{"formula": "hydrogen-terminated silicon (110) with one Si-H bond per top-layer atom", "case": "etch step H2O2(g) → H2O (near the surface, with no covalent bond to it) + O (on the site's own Si and its neighbour Si), with the surface's Si-Si (the named bond) parted (the first reaction of H2O2 near the Si-Si chain bond of (*Si)(*SiH)2Si(OH)), 1.25 nm² supercell", "xc": "r²SCAN+rVV10", "remark": "a structure isn't fully relaxed", "zero-point correction to the activation barrier (from the adsorbed state) [eV]": -0.06, "zero-point correction to the transition-state energy (relative to the separated reactants) [eV]": -0.01}
{"formula": "hydrogen-terminated germanium (110) with one Ge-H bond per top-layer atom", "case": "etch step (*Ge)(*GeH)GeCl2 + HCl(g) → (*Ge)GeCl3 + *GeH2 (HCl breaking the Ge-Ge chain bond; once the site has reacted with 1 HCl), 1.36 nm² supercell", "xc": "r²SCAN+rVV10", "remark": "other bonds change too; the saddle covers only a later part of the step", "zero-point correction to the activation barrier (from the adsorbed state) [eV]": -0.10, "zero-point correction to the transition-state energy (relative to the separated reactants) [eV]": -0.06}
{"formula": "α-cristobalite SiO2(101) with 4.9 single silanols per nm²", "case": "reaction B-O-H* + Sn(NMe2)4 → B-O-Sn(NMe2)3* + HNMe2 (next cycle's ligand exchange; following O-H* + BCl3 → O-BCl2* + HCl and then O-BCl2* + H2O → O-BCl(OH)* + HCl and then O-BCl(OH)* + H2O → O-B(OH)2* + HCl; the grafted B is bonded to one O of the surface), 1.63 nm² cell", "xc": "r²SCAN+rVV10", "zero-point correction to the activation barrier (from the adsorbed state) [eV]": -0.09, "zero-point correction to the transition-state energy (relative to the separated reactants) [eV]": -0.07, "zero-point correction to the adsorption energy before reaction [eV]": 0.01, "zero-point correction to the reaction energy (from the separated reactants to the separated products) [eV]": -0.03}
{"formula": "Si0.5Ge0.5(100), with OH on each dimer's Si and H on its Ge, on alternate sides of the row", "case": "reaction O-H* + ZnEt2 → O-ZnEt* + C2H6 (first ligand exchange), 1.22 nm² cell", "xc": "r²SCAN+rVV10", "remark": "one random arrangement of the alloy", "zero-point correction to the activation barrier (from the adsorbed state) [eV]": -0.11, "zero-point correction to the transition-state energy (relative to the separated reactants) [eV]": -0.06, "zero-point correction to the adsorption energy before reaction [eV]": 0.05, "zero-point correction to the reaction energy (from the separated reactants to the separated products) [eV]": 0.06}
{"formula": "hydroxylated anatase TiO2(001), with 4.7 terminal OH per nm²", "case": "reaction (O)2Ti(OiPr)2* + H2O → (O)2Ti(OH)(OiPr)* + iPrOH (co-reactant's ligand exchange; following O-H* + Ti(OiPr)4 → O-Ti(OiPr)3* + iPrOH and then O-H* + O-Ti(OiPr)3* → (O)2Ti(OiPr)2* + iPrOH; the grafted Ti is bonded to two O of the surface), 1.28 nm² cell", "xc": "r²SCAN+rVV10", "zero-point correction to the activation barrier (from the adsorbed state) [eV]": -0.06, "zero-point correction to the transition-state energy (relative to the separated reactants) [eV]": 0.06, "zero-point correction to the adsorption energy before reaction [eV]": 0.12, "zero-point correction to the reaction energy (from the separated reactants to the separated products) [eV]": 0.07}
{"formula": "Ge(001)-(2×1) with all other surface sites capped by H", "case": "reaction I* + H* → HI(g) (recombinative desorption) at the two atoms of one dimer (Ge-I and Sn-H), surface cell area 2.56 nm²", "xc": "r²SCAN+rVV10", "zero-point correction to the activation barrier [eV]": -0.03, "zero-point correction to the reaction energy (to the separated products) [eV]": -0.05}
{"formula": "amorphous Si3N4 surface terminated with 4.3 NH2 and 4.3 NH per nm²", "case": "etch step (*N)2(*NH)SiF + HCl(g) → (*N)(*NH)SiClF + *NH (HCl breaking the Si-N back bond (to *N)), central Si with r(Si–F) = 1.61 Å and r(Si–N) = 1.70, 1.78, 1.82 Å before reaction, scissile bond 1.78 Å, A_cell = 1.16 nm²", "xc": "r²SCAN+rVV10", "remark": "a proton is already shared or passed in the adsorbed state; one patch of a glass that a learned potential made; one site of one small amorphous model; the saddle covers only part of the step; the surface is metastable, as it has a lower form", "zero-point correction to the activation barrier (from the adsorbed state) [eV]": -0.03}
{"formula": "adsorbate-free Al(111)", "case": "reaction N2H4 → NHNH2* + H* (dissociative adsorption), surface cell area 1.10 nm²", "xc": "r²SCAN+rVV10", "zero-point correction to the activation barrier (from the adsorbed state) [eV]": -0.24, "zero-point correction to the transition-state energy (relative to the separated reactants) [eV]": -0.17, "zero-point correction to the adsorption energy before reaction [eV]": 0.07, "zero-point correction to the reaction energy (from the separated reactants to the product) [eV]": -0.08}
{"formula": "adsorbate-free Co(0001)", "case": "reaction TiCl3* → TiCl2* + Cl* (further dissociation; following TiCl4 → TiCl3* + Cl*; the grafted Ti is bonded to seven Co of the surface), surface cell area 0.84 nm²", "xc": "r²SCAN+rVV10", "zero-point correction to the activation barrier [eV]": -0.02, "zero-point correction to the reaction energy [eV]": 0.00}
{"formula": "hydroxyl-covered α-Al2O3(0001) surface bearing 15.3 bridging OH groups nm⁻²", "case": "reaction O-Al(OiPr)2* + H2O → O-Al(OH)(OiPr)* + iPrOH (co-reactant's ligand exchange; following O-H* + Al(OiPr)3 → O-Al(OiPr)2* + iPrOH; the grafted Al is bonded to one O and two OH of the surface), surface cell area 1.37 nm²", "xc": "r²SCAN+rVV10", "zero-point correction to the activation barrier (from the adsorbed state) [eV]": -0.10, "zero-point correction to the transition-state energy (relative to the separated reactants) [eV]": 0.02, "zero-point correction to the adsorption energy before reaction [eV]": 0.12, "zero-point correction to the reaction energy (from the separated reactants to the separated products) [eV]": 0.09}
{"formula": "clean bixbyite Y2O3(111) surface", "case": "etch step *OH + *OH → *O + H2O(g) (H2O forming from OH and a neighbouring OH; once the site has reacted with 2 HBr), 1.94 nm² supercell", "xc": "r²SCAN+rVV10", "remark": "the initial surface may have a lower form; the saddle may be that of another motion", "zero-point correction to the activation barrier [eV]": 0.01}
{"formula": "clean InP(110) slab", "case": "etch step *InCl + HCl(g) → *InCl-Cl + H (on 1 P), where Cl is shared with In (HCl splitting its H-Cl bond; once the site has reacted with 1 HCl), surface unit cell of 1.47 nm²", "xc": "r²SCAN+rVV10", "remark": "the saddle covers only a later part of the step", "zero-point correction to the activation barrier (from the start of the path) [eV]": 0.00, "zero-point correction to the transition-state energy (relative to the separated reactants) [eV]": 0.06}
{"formula": "clean (110) facet of GaAs", "case": "etch step (*As)2(*AsF)GaF → the surface without it + GaF(g) (GaF leaving; once the site has reacted with 1 F2), 1.35 nm² supercell", "xc": "r²SCAN+rVV10", "remark": "a structure isn't fully relaxed; it's only for a move to another site; the saddle may be that of another motion", "zero-point correction to the activation barrier [eV]": -0.05}
{"formula": "amorphous Si2N2O with 1.7 NH2, 3.4 OH and 3.4 NH per nm²", "case": "etch step (*O)2Si(OH)2 + H2O(g) → (*O)Si(OH)3 + *OH (H2O breaking the Si-O back bond, with a neighbouring group of the surface as the proton's relay; once the site has reacted with 1 H2O), at the Si that starts bonded to O at 1.60, O at 1.63, O at 1.63 and O at 1.63 Å, whose 1.63 Å bond breaks, 1.18 nm² cell", "xc": "r²SCAN+rVV10", "remark": "one patch of a glass that a learned potential made; one site of one small amorphous model; the surface is metastable, as it has a lower form", "zero-point correction to the activation barrier (from the adsorbed state) [eV]": -0.12, "zero-point correction to the transition-state energy (relative to the separated reactants) [eV]": 0.00, "zero-point correction to the adsorption energy before reaction [eV]": 0.12}